Computed values

Compound & Symmetry & Case & Method & Remark & net spin moment [Bohr magnetons per atom] \\
\hline
tetragonal Co₂ZnAl₃ & P4/mmm & - & HSE06 & - & 0.2 \\
orthorhombic MnCo₂Sn₃ & Cmmm & - & PBEsol & - & 0.5 \\
orthorhombic PtCo₄Ni₃ & Pmm2 & - & PBEsol & - & 1.1 \\
orthorhombic TlCrO₂Cl₂ & Pmm2 & freestanding sheet, thickness 1 layer & r2SCAN+rVV10 & - & 0.5 \\
orthorhombic Sc₃CoCu₂ & Cmmm & (0 1 0) slab, 13.4 Å thick & HSE06 & - & 0.0 \\
trigonal PtNi₅ & P3̄m1 & - & HSE06 & - & 0.8 \\
monoclinic potassium manganese fluoride & P2₁/m & (1 0 0) slab, 8.8 Å thick & r2SCAN & not the ground state & 1.0 \\
PrTiGe & P4/nmm & - & LDA & - & 0.7 \\
Ba₆CaMg & - & (100) slab, ~10 Å thick ({110} of the parent tetragonal lattice), outermost Ca replaced by Eu & PBEsol & - & 0.7 \\
trigonal CsMnInCl₆ & P312 & - & r2SCAN+rVV10 & - & 0.6 \\
tetragonal NpOS & P4/nmm & - & HSE12s & - & 1.0 \\
tetragonal Mg₂MnCoNi₄N₂ & I4/mmm & - & LDA & not the ground state & 0.4 \\